r²SCAN+rVV10 gives the reaction TaCl5 → TaCl4* + Cl* at a full inhibitor layer of butanethiol (bound by BuSH → C4H9S* + ½ H2; 6.1 per nm²), less one molecule per cell, on bare W(110) (1.48 nm² cell) (remark: the inhibitors move aside, over an unknown barrier; the reference layer relaxed to a lower form) an atoms-in-molecules (AIM) charge of the reacting W atom at the transition state of 0.24 e, an atoms-in-molecules (AIM) charge of the reacting Ta atom at the transition state of 1.72 e and an atoms-in-molecules (AIM) charge of the reacting Cl atom at the transition state of -0.63 e.